compound & case & functional & remark & E$_{ads}$ (negative for stable adsorption) [eV] \\
\hline
OH adsorbed on amorphous Al2O3 with 7.2 OH per nm² & associative (non-dissociative) adsorption at 0.90 nm⁻² & ωB97M-V//r2SCAN+rVV10 & not checked against measurements; one small patch, and a learned potential made the glass; the surface is metastable, as it has a lower form; at best metastable, as a reacted form is lower in r2SCAN+rVV10 & -0.70 \\
Pt(MeCp)Me3 adsorbed on bare monoclinic ZrO2(-111) & associative (non-dissociative) adsorption at 0.75 nm⁻² & ωB97M-V//r2SCAN+rVV10 & not checked against measurements & -1.18 \\